Computed values

AlGaInPAs$_{2}$ (Cm, No. 8) | optB88-vdW (remark: doubtful: it includes the strain energy of another functional's geometry) | enthalpy of mixing ΔH$_{mix}$ from the Cm end members Ga$_{2}$AlPAs$_{2}$ and In$_{2}$AlPAs$_{2}$ 1.685 meV per atom